DFT results

[r2SCAN] nickel germanide NiGe (Pnma), MnP prototype, b < a < c setting, [100] tensile loading, other stresses relaxed to zero: distance between the Ni-Ni neighbours that the load stretches most (at 25% tensile strain) = 3.389 Å, distance between the Ni-Ni neighbours that the load stretches most (at 26.2% tensile strain) = 3.420 Å, distance between the Ni-Ni neighbours that the load stretches most (at 27.5% tensile strain) = 3.446 Å